First-principles data

| Compound | Space group | System | Theory | Result |
|---|---|---|---|---|
| Tc2P | Pnma | (101)-oriented surface | RPBE | adsorption energy of H by RPBE -0.58 eV; adsorption energy of OH by RPBE -0.47 eV; adsorption energy of H less that of OH by RPBE -0.11 eV |
| La5Ge3C | P6_3/mcm | (21-30)-oriented surface | r2SCAN meta-GGA | work function 2.9 eV |
| La3GaSe6 | Cmc2_1 | (021)-oriented surface | r2SCAN+rVV10 | surface energy 0.6 J/m² |
| HfSnCl2F4 | Cm | - | optB86b-vdW | volume 19 Å³ per atom |
| MgZrAs2 | P-3m1 | - | r2SCAN meta-GGA | energy above competing phases -1 meV/atom; states at Fermi level 0.22 per eV per atom |
| AcSCl | F-43m | - | HSE06 hybrid DFT | theoretical least direct gap 4.81 eV; theoretical band gap with spin-orbit coupling 4.67 eV |
| Pd7Al12 | Cm | - | r2SCAN meta-GGA | formation energy -0.7 eV per atom |
| Sc4SiTe3 | P2/c | - | r2SCAN meta-GGA | bulk modulus 67 GPa |
| Sr4Mg2RuO4 | I4/mmm | - | r2SCAN+rVV10 | formation energy -2.1 eV per atom |
| Li7Ag2As3 | P63cm | - | HSE06 hybrid DFT | theoretical band gap 0.3 eV |
| RhAl | P2_13 | - | r2SCAN meta-GGA | shear modulus 93 GPa; Young's modulus 242 GPa |
| Ba7S3F8 | R-3m | - | HSE06 hybrid DFT | theoretical band gap 4.5 eV |
| LiAg3Ta4O12 | Pm | neutral oxygen vacancy (V_O), O-rich | r2SCAN meta-GGA | formation energy 4.9 eV |
| MnFeCo6 | Amm2 | - | r2SCAN meta-GGA | bulk modulus 191 GPa |
| Rb3Sc2AlF12 | P-1 | - | DD-r2SCANH with spin-orbit coupling | theoretical band gap 12.7 eV |
| rock-salt InSe | Fm-3m | - | r2SCAN+rVV10 | volume 25 Å³ per atom |